Calculated properties

amorphous Si3N4 film surface with NH2 and NH site densities of 4.3 and 4.3 nm⁻², respectively, reaction [C4H10O3Si]H* + HfCl4 → [C4H10O3Si]HfCl3* + HCl at a full inhibitor layer of butyltrihydroxysilane (bound by Si(nBu)(OH)3 + NH2* → SiC4H11O3* + NH3; 3.4 per nm²), less one molecule per cell,, 10 Pa gas pressure, 1.16 nm² cell by transition-state theory on optB88-vdW//r2SCAN+rVV10 (remark: not checked against measurements; its edge-sharing tetrahedra may be unusually reactive; one patch of a glass that a learned potential made; the reference layer relaxed to a lower form; the slab has a lower form; with estimated vibrations) → activation energy from the local Arrhenius slope for gaseous product desorption at 250 °C 0.33 eV, log10(k_des/s⁻¹) of the gaseous product at 250 °C 12.6
clean Co(0001), Cl atom (bonded to Mo, and to 2 Co of the surface) of intact adsorbed MoO2Cl2, at a coverage of 1.19/nm² by r2SCAN+rVV10 (remark: partly dissociated, with a bond stretched by over 18%; at best metastable, as a reacted form is lower) → Cl–Mo bond length 2.66 Å, minimum adsorbate–substrate bond length d(Cl–Co) 2.36 Å, length of the longest bond from chlorine to surface cobalt 2.39 Å, height h above the top non-H atom of the adsorbate-free slab 2.0 Å
trigonal lithium metaniobate, interstitial magnesium atom by r2SCAN with HSE06 band edges + a polaron self-interaction correction (remark: a lower state may be missing; the host's gap is unsure; the guest may have taken a host atom's site) → transition level ε(2+/+) measured from the VBM 4.41 eV, transition level ε(2+/+) measured down from the CBM 0.62 eV
AlI/Mo(111) adsorption system by r2SCAN+rVV10//rev-vdW-DF2 (remark: the same calculation in rev-vdW-DF2 missed its lab check) → adsorbate binding energy (negative = attractive) -4.46 eV, ΔE_f (vs. Al(s), HI(g), H2(g)) -3.60 eV
the reaction CH3CC* → CH2CC* + H* on Si-terminated tetragonal MoSi2(112) by rev-vdW-DF2 (remark: the surface itself rearranges) → r(C···H) of the scissile bond in the transition structure 1.85 Å, modulus of the imaginary harmonic frequency of the transition structure on a rigid slab 572 1/cm, net adsorbate charge at the transition state from Bader analysis -2.57 e, ZPE(TS) − ZPE(reactant state) -0.16 eV
Zn-Zr co-doped wurtzite AlN with 16.7% Zn and 16.7% Zr on the cation sites, (0001) film, +3% epitaxial strain, one Al32Zn8Zr8N48 SQS supercell by r2SCAN+rVV10 → effective CN of N 3.8, average bond length l_av of N 1.963 Å
indium gallium zinc oxide (InGaZnO4) (space group P2/m), phosphorus incorporated on the oxygen sublattice, no cation disorder, O site with first shell of 3 In + 1 Zn at mean distance 2.12 Å, net spin moment 1 μB in charge state +4 and 0 μB in charge state +3 by HISS (remark: it has rearranged away from the named sites; one charge is never the lowest (negative U); an unsure charge correction; one vibration describes it poorly; from an extrapolated curve; such barriers missed their lab check, and real ones can be far lower) → classical barrier for electron capture at charge state +4 (configuration-coordinate diagram) 0.06 eV
adlayer of Me-amd on Ni/Si-terminated NiSi(010) (axes b < a < c), 1.73 nm² cell, Me-amd: N,N'-dimethylacetamidinate by RPBE//rev-vdW-DF2 (remark: not checked against measurements; a forced packing, past saturation) → adlayer energy of formation normalized per adsorbate, 4.0 adsorbates per nm², reference gases CH4, NH3 and H2 5.93 eV
clean Ru(0001), bis(ethylcyclopentadienyl)ruthenium adsorbed on a full inhibitor layer of N,N-dimethylaniline (bound by PhNMe2 → C8H10N* + ½ H2; 1.9 per nm²), less one molecule per cell,, simulation cell cross-section 1.57 nm² by transition-state theory on optB88-vdW//r2SCAN+rVV10 (remark: not checked against measurements; with estimated vibrations) → molecular desorption activation energy from the local Arrhenius slope at 250 °C 1.01 eV, common logarithm of k_des in s⁻¹ for the molecularly adsorbed species leaving intact at 150 °C 6.2, common logarithm of k_des in s⁻¹ for the molecularly adsorbed species leaving intact at 250 °C 8.5, common logarithm of k_des in s⁻¹ for the molecularly adsorbed species leaving intact at 350 °C 10.1
mono-H-terminated Si(100)-(2×1) (one H bonded to each dimer atom), etch step (*Si)SiF3 → *SiF + SiF2(g) (SiF2 leaving; once the site has reacted with 2 HF), 1.18 nm^2 surface supercell by r2SCAN+rVV10 (remark: not checked against measurements) → energy change of the surface reaction up to the adsorbed products, without desorption 1.90 eV
silicon vacancy (V_Si) in the vicinity of the Si(001)-HfO2 interface, Si region, 8.5 Å from its upper (001) boundary with HfO2 (interface no. 1), 4 Si in the site's first coordination shell by TASK (remark: one site in one model; the defect moves or rebonds away from this site; not converged with the cell's size; the same calculation in HSE06 missed its lab check) → defect level (0/-1) above E_V of silicon 0.51 eV, defect level (-1/-2) above E_V of silicon 0.91 eV
gas-phase dissociative electron attachment e⁻ + SiHMeCl2 → SiHMeCl + Cl⁻ by B2GP-PLYP-D3(BJ)//ωB97X-D3(BJ) (remark: not checked against measurements) → thermodynamic energy threshold E_thr at 0 K 1.27 eV
unsupported 2-cation-layer (111) slab cleaved from ferroelectric o-HfO2 (Pca21), polar axis ∥ c, adsorbate-free by r2SCAN+rVV10 (remark: not checked against measurements) → total energy of the corresponding bulk phase relative to the bulk m-phase (P21/c) 44.8 meV per cation, ΔE_vac (P+ surface minus P− surface) -0.82 eV
SnCl4 adsorbed on α-quartz SiO2(0001) with 9.7 geminal silanols per nm², coverage 0.70 per nm², intact by r2SCAN+rVV10 in VASP (remark: this method missed its lab check) → electronic adsorption energy ΔE_ads, exothermic negative -0.65 eV
a-Al2O3 with a surface OH coverage of 7.2 per nm², reaction O-H* + MoF6 → O-MoF5* + HF at a full inhibitor layer of ethanol (bound by EtOH + OH* → C2H5O* + H2O; 5.4 per nm²), less one molecule per cell,, 10 Pa gas pressure, 1.11 nm² cell by transition-state theory on HSE06-D3(BJ)//r2SCAN+rVV10 (remark: not checked against measurements; one patch of a glass that a learned potential made; the slab has a lower form; with estimated vibrations) → log10 of the site-normalized net reaction rate in s⁻¹ at 250 °C, with competing channels neglected -9.2, log10 of the site-normalized net reaction rate in s⁻¹ at 400 °C, with competing channels neglected -7.4, log10 of the site-normalized net reaction rate in s⁻¹ at 550 °C, with competing channels neglected -6.3
MoC (space group P-6m2), dissolved Ru, rich limits set by the pure elements or spontaneous vacancies, ignoring other compounds by optB86b-vdW on r2SCAN geometries (remark: the same calculation in r2SCAN missed its lab check; may not be converged with the cell's size; this route is in doubt) → equilibrium activation energy Q for diffusion via C vacancies in the Mo-rich limit, measured from its lowest-energy site 8.75 eV, equilibrium activation energy for diffusion by the C vacancy mechanism, relative to its most stable site (C-rich limit) 10.10 eV
gaseous Ti(O)H, name: hydridooxotitanium by ωB97X-D3(BJ) → Ti partial atomic charge (Hirshfeld) 0.68 e, O partial atomic charge (Hirshfeld) -0.46 e, H partial atomic charge (Hirshfeld) -0.22 e, net Hirshfeld spin population at the Ti site 1.04, net Hirshfeld spin population at the O site -0.05, net Hirshfeld spin population at the H site 0.01
wurtzite zinc monoxide (space group P63mc), bismuth incorporated on the zinc sublattice, most stable geometry for each charge state by r²SCAN (remark: not checked against measurements) → relaxation volume for q = +3, E_F at the VBM 23.7 Å^3, relaxation volume for q = +3, E_F at the CBM 28.7 Å^3, linear strain dependence of the formation energy under in-plane biaxial tension on (001), defect charge +3, Fermi level pinned at the valence band edge -310 meV/%, slope of defect formation energy vs. tensile strain, uniaxial stress along [100], charge +3, Fermi level at the valence band edge -82 meV/%
Mo(HF)(NH)* → Mo(NH)* + HF* on the Mo/N-terminated β-Mo2N(001) surface by RPBE//rev-vdW-DF2 → activation energy from the adsorbed reactant 0.26 eV
reaction GeH2(GeH3)-GeH3 + H2O (Ge-Ge cleavage, aqueous, Ge cluster model), microsolvated by 3 additional waters, in pure water, direct adduct-free channel by ωB97M-V/SMD//B3LYP-D4 (remark: this method missed its lab check; rough, as its top isn't a saddle; ωB97M-V's barriers for Ge and SiGe are far above those from measured etch rates) → gas-phase electronic contribution to the activation free energy at 25 °C 246.3 kJ/mol, continuum solvation component of the Gibbs free energy barrier at 25 °C -114.3 kJ/mol, vibrational zero-point term in the activation Gibbs energy at T = 25 °C -3.0 kJ/mol, thermal enthalpy correction to ΔG‡ (excluding ZPE) at 25 °C 2.4 kJ/mol, entropy correction (-TΔS) to the Gibbs activation energy at 25 °C 37.4 kJ/mol
Ti substituting for W at the (211) twin boundary in C11b WSi2, one solute atom per 0.85 nm² by r²SCAN (remark: not checked against measurements) → ΔE_seg for the lowest-energy segregation site, bulk WSi2 substitutional reference (negative = attractive) -0.49 eV
the second transition state in the aqueous cleavage of the Si-H bond of SiH2F-H by OH⁻, 3 further explicit waters, etchant at 1 mol/L, associative path; at this point: Si-H breaks and 2 H transfers by ωB97M-V/SMD//B3LYP-D4 → Wiberg index of the scissile Si–H bond to the leaving group 0.28, partial charge on the central Si from IAO population analysis 1.32 e, intrinsic atomic orbital (IAO) charge of the departing hydrogen -0.29 e
zinc-blende carborundum, magnesium incorporated on the silicon sublattice by DD-RSH-CAM → zero-phonon line for electron capture in charge state 0 1.36 eV, Franck-Condon shift d_FC for capture of an electron by a center of charge 0 0.34 eV, ⟨ħω⟩ (e⁻ capture, initial q = 0) 62 meV, S (Huang–Rhys, lower bound) for e⁻ capture at q = 0 5.5, classical ΔE_b for nonradiative electron capture at charge 0 0.77 eV, emission peak energy for radiative electron capture in charge state 0 1.02 eV
pristine TiN(100), reaction Ru(EtCp)(dmpd) → Ru(EtCp)* + dmpd* (Ru(EtCp)(dmpd) = (2,4-dimethylpentadienyl)(ethylcyclopentadienyl)ruthenium) at a full inhibitor layer of bis(dimethylamino)dimethylsilane (bound by SiMe2(NMe2)2 → SiC4H12N* + C2H6N*; 1.1 per nm²), less one molecule per cell,, 10 Pa gas pressure, 1.78 nm² cell by transition-state theory on r2SCAN+rVV10 (remark: not checked against measurements; from a constrained structure, not a true saddle; its electronic state is in doubt; with estimated vibrations) → Arrhenius activation energy at 250 °C, relative to the adsorbed state 2.40 eV, log10(A / s⁻¹) for the reaction from the adsorbed state at 250 °C 13.6, log10 of the surface reaction rate constant relative to the adsorbed state, k in s⁻¹, T = 250 °C -9.6
hexafluoroacetylacetone (enol) adsorbed on Ge(100)-(2×1), with one H on each dimer atom, molecular adsorption, coverage 0.78 nm⁻² by r2SCAN+rVV10 (remark: not checked against measurements) → electronic adsorption energy ΔE_ads, exothermic negative -0.41 eV
first intermediate in the aqueous cleavage of the Ge-Si bond of Ge(OSiH3)(SiH3)2-SiH3 (a cluster model of SiGe under its native oxide) by OH⁻, 3 further explicit waters, etchant at 1 mol/L, associative path; at this point: adduct by ωB97M-V/SMD//B3LYP-D4 → Wiberg index of the scissile Ge–Si bond to the leaving group 0.97, partial charge on the central Ge from IAO population analysis 0.32 e, intrinsic atomic orbital (IAO) charge of the departing silicon 0.45 e
Si_3≡Si• defect near the interface of the Al2O3/SiO2/Si(001) stack, 0.7 Å deep in Si, interface 4, bottom Si(001)/SiO2 interface by HSE (remark: one site in one model; this method failed its lab check) → vertical charge transition level above the Si VBM (charge 0 → -1) 1.13 eV, relaxation energy after the vertical transition from charge 0 to -1 0.26 eV, vertical charge transition level above the Si VBM (charge -1 → 0) 0.49 eV, relaxation energy after the vertical transition from charge -1 to 0 0.38 eV, mass-weighted displacement ΔQ between charge states 0 and -1 3.1 amu^½ Å
an isolated pair of neutral Ru and Ba atoms, lowest electronic state found, relative to the separate atoms by scalar-relativistic MP2 (remark: not checked against measurements; far from CCSD(T), as second order isn't enough) → pair potential V(r) at r = 1.6 Å 10.46 eV, pair potential V(r) at r = 1.8 Å -0.143 eV, pair potential V(r) at r = 2 Å -3.798 eV, pair potential V(r) at r = 2.2 Å -4.204 eV
ligand-exchange equilibrium [Mn(H2O)6]²⁺ + C2H8N2 ⇌ [Mn(C2H8N2)(H2O)4]²⁺ + 2 H2O in water, ligand, in any protonation state: ethylenediamine by r2SCAN-D4/SMD//B3LYP-D4 with 12 explicit outer waters (remark: the same calculation in ωB97M-V/SMD missed its lab check; the method's mean absolute error on like measurements is 1.9 log units; a structure keeps a stray imaginary mode) → base-10 logarithm of the binding constant K at 25 °C 6.1
O-site F dopant in amorphous InGaZnO (In/Ga/Zn = 1/3/6), O site originally coordinated by three In (2.12, 2.29, 2.41 Å) and one Zn (2.15 Å) by HSE (remark: a learned potential made the glass; not checked against measurements; one site in one model) → transition level ε(+/-) measured down from the CBM -0.30 eV
dissociation of adsorbed AlH2(N(CH3)3) into adsorbed AlH(N(CH3)3) and an adsorbed H atom on the (111) surface of Ni by harmonic transition-state theory on optB88-vdW//rev-vdW-DF2 (remark: the same calculation in rev-vdW-DF2 missed its lab check on barriers) → decadic logarithm of the forward rate coefficient in s⁻¹ at 200 °C 13.0, decadic logarithm of the forward rate coefficient in s⁻¹ at 300 °C 13.1, decadic logarithm of the forward rate coefficient in s⁻¹ at 400 °C 13.1, log10 of the reverse reaction rate per site in s⁻¹ at unit coverages and 300 °C 11.5
the Rh adatom on Al-terminated CsCl-type RhAl(210), ideal cut, lowest-energy termination by PBEsol + transition-state theory with r2SCAN vibrations (remark: the same calculation in r2SCAN missed its lab check on pure metals' adatoms; a lower path may exist) → log10 D_defect (cm²/s) at 300 °C, ⊥ [001] -23.6, log10(δD_s / cm³ s⁻¹) at 100 °C across [001], stoichiometric crystal -52.2, log10(δD_s / cm³ s⁻¹) at 300 °C across [001], stoichiometric crystal -36.8, log10(δD_s / cm³ s⁻¹) at 400 °C across [001], stoichiometric crystal -32.5